At the HSE06 (relaxed in HSE06) level, O-vacancy defect in an a-Ga-Zn-O film composition of Ga:Zn = 1:2 (atomic) (EF at CBM, ½O₂ as reference state, 156-atom structure no. 3) (remark: a learned potential made the glass; not checked against measurements; corrected for the glass's own relaxation) shows a defect formation energy at the lowest-energy site, q = +2 of 3.34 eV. At the DD-PBE0 level, H_i defect in amorphous In-Zn oxide, cation ratio In:Zn = 1:2 (EF at CBM, ½H₂ as reference state, 156-atom structure no. 2) (remark: a learned potential made the glass; not checked against measurements; includes a lasting rearrangement of the glass) shows a lowest formation energy over all sites for a hydroxyl next to two trapped electrons at charge -1 of -0.20 eV. According to HSE06, H_i defect in amorphous In-Ge oxide, cation ratio In:Ge = 5:1 (EF at CBM, ½H₂ as reference state, 155-atom structure no. 5) (remark: a learned potential made the glass; not checked against measurements) has a defect formation energy at the lowest-energy site, q = +1 of -1.46 eV and a formation energy at the energetically preferred site for net charge -1, taking only the hydride form for the -1 state of 0.92 eV. At the HISS level, interstitial H in amorphous In-Zn oxide (In:Zn = 1:1) (162-atom sample no. 1, Fermi level at the conduction band minimum, against ½H2) (remark: a learned potential made the glass; not checked against measurements) shows a formation energy at the energetically preferred site for net charge -1, taking only the hydride form for the -1 state of 0.50 eV.